Computed values

TiTaNbSi₆ (P2, No. 3) by PBEsol -> theoretical VBM–CBM gap 0.00 eV
zinc-blende ScN, 4.5 GPa by HSE06 -> theoretical VBM–CBM gap 3.64 eV; vs measured: ScN (Fm-3m) at ambient pressure: band gap 0.9 eV
CdHg₂Zn₃Te₆ (Cm, No. 8) by HSE06@PBE -> theoretical VBM–CBM gap 1.12 eV
Zr₂S₃Se (P3m1, No. 156) by LDA -> theoretical VBM–CBM gap 0.38 eV
TmYAg₂ (Fm3̄m, No. 225), (111) biaxial strain, ε∥ = +1.5%, ε⊥ = 0 by PW91 -> theoretical VBM–CBM gap 0.00 eV
fluorite-type CoSi₂ by TPSS -> theoretical VBM–CBM gap 0.00 eV
HfSnO₄ (P3̄m1, No. 164), (0001) in-plane biaxial strain of -1% by HSE06@PBE -> theoretical VBM–CBM gap 3.86 eV
GaAlSb₂ (Cm, No. 8), (001) biaxial strain, ε∥ = +2.4%, ε⊥ = 0 by LDA (remark: doubtful: the gap is so narrow that the bands may be crossed or inverted) -> theoretical VBM–CBM gap 0.12 eV
Sr₄ZrTi₃O₁₂ (Pmmm, No. 47), 2 GPa by HSE03 -> theoretical VBM–CBM gap 3.20 eV
Al₅P₂As₃ (I4̄m2, No. 119), +2% [100] uniaxial strain, lateral dimensions fixed by r2SCAN -> theoretical VBM–CBM gap 1.70 eV
trigonal Se, (0001) in-plane biaxial strain of +2.4% by PBEsol+D3(BJ) -> theoretical VBM–CBM gap 0.60 eV; vs measured: unstrained Se (P3121): band gap 1.74 eV
MgSc₂SiO₆ (P6̄m2, No. 187), 3 GPa by PBEsol -> theoretical VBM–CBM gap 2.12 eV
SbVBr8 (P2), -4.5% biaxial strain in the (010) plane by r2SCAN -> theoretical VBM–CBM gap 0.20 eV
ScAlN₂ (P4/mmm, No. 123), (100) in-plane biaxial strain of -1.2% by GLLB-SC -> theoretical VBM–CBM gap 2.12 eV
ZnHfP₂ (R3m, No. 160), 4 GPa by LAK -> theoretical VBM–CBM gap 0.80 eV
Ga₂AlAs₃ (P3m1, No. 156), (101̄0) biaxial strain, ε∥ = -2.4%, ε⊥ = 0 by HSE06 -> theoretical VBM–CBM gap 1.60 eV